Computed values

r2SCAN+rVV10 gives the reaction PH2C(CH3)3(g) → PHC(CH3)3* + H* (dissociative adsorption; PHC(CH3)3 goes to the In atom and H to the P atom) at two top atoms that surface each other across a trough (bare In and bare P) on clean (110) surface of InP (in-plane supercell area of 1.47 nm²) (remark: not checked against measurements) an adsorption energy before reaction (negative if bound) of -1.17 eV and a reaction energy (from the separated reactants to the product) of -0.61 eV.
ωB97M-V//r2SCAN+rVV10 with a CCSD(T) cluster correction predicts that the reaction Ge-H* + SiCl4 → Ge-SiCl3* + HCl (ligand exchange on a hydrogen-ended surface) on Ge(100)-(2×1)-H with singly H-terminated dimer atoms (A = 1.28 nm² per surface cell) (remark: not checked against measurements) has an adsorption energy before reaction (negative if bound) of -0.43 eV, a reaction energy (from the separated reactants to the separated products) of 0.18 eV, a reaction energy (from the separated reactants to the adsorbed products, before desorption) of 0.01 eV and a desorption energy of the gaseous product of 0.16 eV.